Calculated properties

[DFT-PBEsol] cubic Al in Fm-3m, randomly distributed substitutional Sn on Al sites, 5.8 defects per 100 lattice sites: shortest distance from Sn to the nearest Sn = 3.06 Å, shortest distance from Sn to the nearest Al = 2.84 Å, shortest distance from Al to the nearest Al = 2.73 Å
[PBE0-D3(BJ)//ωB97X-D3(BJ)] gas-phase reaction Hf(MeCp)2(CH3)2 + Si(OH)(NH2)3 → Hf(OSi(NH2)3)(MeCp)(CH3)2 + MeCpH, second reactant: a molecular model of a silanol on nitride; surface modeled: silicon nitride; MeCpH: 1-methylcyclopentadiene (remark: not checked against measurements; the new group bends back onto the metal, which a surface may not allow): reaction enthalpy at 298 K = -8.3 kJ/mol
[RPBE] Σ3 (112)[1-10] symmetric tilt CSL boundary in CsCl-type IrAl with Al substituted by Mo, area per solute atom of 0.88 nm² (remark: not checked against measurements): Rice-Wang change in the work of separation per solute atom (negative if embrittling) (solute at its most stable site on either fracture surface) = -0.88 eV
[DFT-r2SCAN] germanium interstitial in amorphous In2O3, charge state +4, ground-state site in each structural model, averaged over models (remark: a learned potential made the glass): Bader charge of Ge = 2.45 e, net spin moment = 0.0 μB
[PBEsol on r²SCAN+rVV10 geometries] perovskite-type SrHfO3 incorporating 1 In on the Hf sublattice and 1 H in the interstices per 8 formula units, lowest-energy configuration found, zero stress, space group P1, pseudocubic axes with a ≤ b ≤ c (remark: this method missed its lab check): optical permittivity along a = 4.38, optical permittivity along b = 4.38, optical permittivity along c = 4.33
[PBE0-D3(BJ)//ωB97X-D3(BJ)] gas-phase dissociative electron attachment e⁻ + Y(iPr)Cl2 → Y(iPr)Cl + Cl⁻ (remark: not checked against measurements): thermochemical threshold energy at 0 K = 1.78 eV
[RPBE + harmonic transition-state theory on rescaled rev-vdW-DF2 geometries and vibrations] inward diffusion of O at the N-terminated ε-TaN(10-11) surface, the most weakly bound atom of an adsorbed layer of 9.5 O atoms/nm² (8 per cell), with the others left on the surface, from its most stable site up to 2.15 Å deep to that 2.15 to 4.3 Å deep (remark: not checked against measurements; the layer reconstructs the surface, and other reconstructions may be lower; a whole plane shifted sideways, so it may depend on the slab's size; the saddle leads to a state with a displaced host atom): log10 of the rate constant in s⁻¹ (200 °C) = -10.7, log10 of the rate constant in s⁻¹ (300 °C) = -6.6, log10 of the rate constant in s⁻¹ (400 °C) = -3.7
[r²SCAN with semicore states] a-InZnO (In:Zn = 1:3), Zn atom (bonded to 4 O at 1.87 to 2.07 Å), quenched structure 7, no defects (remark: such values missed their lab check; a learned potential made the glass): quadrupole coupling C_Q of ⁶⁷Zn = -23.3 MHz
[DFT-r2SCAN] bixbyite In2O3 in Ia-3, Co on In's site, on the In site with 6 O neighbours at a mean 2.18 Å, net spin 3 μB at charge +1 and 4 μB at charge 0, in a metastable form at charge +1 (remark: a lower electronic state was found; the spin is unsure; the host also self-traps holes; such barriers missed their lab check, and real ones can be far lower): classical capture barrier from the configuration-coordinate curves (hole capture at charge 0) = 0.01 eV, Marcus capture barrier (hole capture at charge 0) = 0.02 eV
[rev-vdW-DF2 on r²SCAN+rVV10 geometries] amorphous SiO2 with one OH group to six Si (modelled as Si36O75H6), reaction Si-OH + HBr → Si-Br + H2O of one molecule with one Si-OH bond, at one 1.62 Å bond picked for a low product, with the attacked Si bonded to 4 O, and the leaving O to 1 H and 1 Si at an angle of 118° to the bond (remark: not checked against measurements; the glass is a bond-switching model): energy of the molecule beside the bond before it reacts (relative to the free gas and the empty glass) = -0.55 eV
[LDA on r²SCAN+rVV10 geometries] short-circuited RuO2(100)/Pca2_1-Hf0.5Zr0.5O2(001)/RuO2(100) heterostructure with each electrode terminated by its O plane, 8 cation planes thick, ordered alloy, rutile RuO2 strained to fit the film, abrupt single-domain model, polarization counted from cubic fluorite, with 1/2 H added for each outermost cation at its top interface (remark: not checked against measurements; an electrode reconstructed; sensitive to spin): difference between the polarities in the two interfaces' mean electron barrier (polarized up minus down) = 0.36 eV
[ωB97X-D3(BJ)] gaseous Re(OOH)Cl4: dipole moment = 1.02 D